First-principles data

DFT (PBEsol) gives the point defect Co(Ir) (next to 2 Fe, 8 Ir and 2 Pt) in FeIr₆Pt (space group P4/mmm) (1/24 substitution) (remark: doubtful) a substitution energy of -0.30 eV.

r2SCAN+D3(BJ) gives the point defect Si(C) (next to 1 Hf and 5 Ti) in Hf₂Ti₃C₄ (space group C2/m) (1/12 substitution) (remark: doubtful: it includes the strain energy of another functional's geometry) a substitution energy of 3.10 eV.

DFT (PBEsol) gives the point defect Lu(Ca) in CaCo₃B₂ (space group P6/mmm) (1/6 substitution) a substitution energy of -1.04 eV.

HSE06 hybrid DFT predicts that Ag substituting for Ti in Ti2Pd3 (space group C2/m) (1 in 12) (remark: doubtful: it includes the strain energy of another functional's geometry) has a substitution energy of 0.84 eV.

DFT (PBEsol) gives the point defect Sr(Y) in YRu₂CP (space group C2/c) (1/6 substitution) a substitution energy of 1.55 eV.

r2SCAN meta-GGA gives the point defect As(O) (4-fold site) in bridgmanite (MgSiO₃) (space group Pnma) (1/24 substitution) a substitution energy of 11.31 eV.

DFT-LDA predicts that the point defect Sb(Ti) in HfTiS₂Se₂ (space group P2/m) (1/4 substitution) (remark: doubtful: it includes the strain energy of another functional's geometry) has a substitution energy of 3.65 eV.

DFT (PBEsol) predicts that N substituting for O (2-fold site) in NaBiHf2O6 (space group R3) (1 in 18) has a substitution energy of 5.10 eV.

MACE-MPA-0+D3(BJ) (machine-learned potential) gives the point defect Se(Bi) (site 3 of 4) in BiBr (space group P1̄) (1/16 substitution) a substitution energy of -0.38 eV.

PET-OMat-S (machine-learned potential) gives Ag substituting for Au in Ba5Au2Ga (space group Fmmm) (1 in 8) a substitution energy of 0.95 eV.

HSE06 hybrid DFT gives the point defect Cl(S) in Hg₂ZnSTe₂ (space group I4̄m2) (1/5 substitution) (remark: doubtful) a substitution energy of 0.14 eV.

DFT-LDA predicts that the point defect In(Cr) in A15 Cr₃Si (1/24 substitution) (remark: doubtful: it includes the strain energy of another functional's geometry) has a substitution energy of 4.04 eV.

DFT (PBEsol) predicts that Fe substituting for Zn in Cu2ZnSiSe4 (space group Pmn21) (1 in 4) has a substitution energy of 1.36 eV.

HSE06 hybrid DFT predicts that the point defect Co(Ni) in FeNiAu₂ (space group P4mm) (1/8 substitution) (remark: doubtful: it includes the strain energy of another functional's geometry) has a substitution energy of -0.23 eV.

DFT-LDA predicts that the point defect Sn(As) in Cs₃As (space group P6₃cm) (1/6 substitution) (remark: doubtful: it includes the strain energy of another functional's geometry) has a substitution energy of 1.38 eV.

DFT (PBEsol) predicts that Ge substituting for Al (site 2 of 2) in HgAl2S4 (space group I-4) (1 in 16) has a substitution energy of 2.91 eV.